DFT results

Calculations on antipolar orthorhombic (Pbca) Hf0.5Zr0.5O2 doped with 6.25 cat.% Y, charge-compensated by oxygen vacancies on 1.56% of the O sites (clamped to the polar phase's (001) plane at +1% biaxial strain, in its own lowest orientation, one quasi-random Hf15Zr15Y2O63 cell) with GGA-PBEsol (remark: not checked against measurements) yield a shortest edge of the pseudocubic cell of 4.991 Å, a middle edge of the pseudocubic cell of 5.100 Å and a longest edge of the pseudocubic cell of 5.306 Å.
With DFT-LDA, we obtain for antipolar o-Hf0.5Zr0.5O2 (Pbca) containing 3.12% La and 3.12% Al on a cation basis plus compensating V_O on 1.56% of the O sublattice (stress-free, one quasi-random Hf15Zr15LaAlO63 cell) (remark: not checked against measurements) a shortest edge of the pseudocubic cell of 4.967 Å, a middle edge of the pseudocubic cell of 5.024 Å and a longest edge of the pseudocubic cell of 5.187 Å.
With DFT-LDA, we obtain for antipolar orthorhombic (Pbca) ZrO2 doped with 3.12 cat.% Mg, charge-compensated by oxygen vacancies on 1.56% of the O sites (clamped to the polar phase's (111) plane at +1% biaxial strain, in its own lowest orientation, one quasi-random Zr31MgO63 cell) (remark: not checked against measurements) a shortest edge of the pseudocubic cell of 5.019 Å, a middle edge of the pseudocubic cell of 5.057 Å and a longest edge of the pseudocubic cell of 5.232 Å.
With r²SCAN, we obtain for antipolar orthorhombic (Pbca) Hf0.5Zr0.5O2 doped with 6.25 cat.% La, charge-compensated by oxygen vacancies on 1.56% of the O sites (clamped to the polar phase's (111) plane at +2% biaxial strain, in its own lowest orientation, one quasi-random Hf15Zr15La2O63 cell) (remark: not checked against measurements) a shortest edge of the pseudocubic cell of 5.126 Å, a middle edge of the pseudocubic cell of 5.145 Å and a longest edge of the pseudocubic cell of 5.317 Å.
With DFT-LDA, we obtain for HfO2 with the monoclinic P21/c structure, Y acceptors on 12.5% of the cation sublattice, O-site vacancies (3.12%) providing charge compensation (clamped to the polar phase's (001) plane at 0% biaxial strain, in its own lowest orientation, one quasi-random Hf28Y4O62 cell) (remark: not checked against measurements) a shortest edge of the pseudocubic cell of 5.016 Å, a middle edge of the pseudocubic cell of 5.188 Å and a longest edge of the pseudocubic cell of 5.251 Å.
Calculations on polar orthorhombic (Pca21) Hf0.5Zr0.5O2 with Mg on 3.12% of the cation sites and compensating vacancies on 1.56% of the O sites (clamped to the polar phase's (111) plane at -3% biaxial strain, in its own lowest orientation, one quasi-random Zr16Hf15MgO63 cell) with r2SCAN+rVV10 (remark: not checked against measurements) yield a shortest edge of the pseudocubic cell of 4.999 Å, a middle edge of the pseudocubic cell of 5.028 Å and a longest edge of the pseudocubic cell of 5.173 Å.
Calculations on antipolar orthorhombic (Pbca) HfO2 doped with 3.12 cat.% Ni, charge-compensated by oxygen vacancies on 1.56% of the O sites (stress-free, one quasi-random Hf31NiO63 cell) with GGA-PBEsol (remark: not checked against measurements) yield a shortest edge of the pseudocubic cell of 4.987 Å, a middle edge of the pseudocubic cell of 5.058 Å and a longest edge of the pseudocubic cell of 5.213 Å.
With r2SCAN+rVV10, we obtain for HfO2 with the monoclinic P21/c structure, Ca acceptors on 3.12% of the cation sublattice, O-site vacancies (1.56%) providing charge compensation (clamped to the polar phase's (001) plane at -3% biaxial strain, in its own lowest orientation, one quasi-random Hf31CaO63 cell) (remark: not checked against measurements) a shortest edge of the pseudocubic cell of 4.871 Å, a middle edge of the pseudocubic cell of 5.078 Å and a longest edge of the pseudocubic cell of 5.390 Å.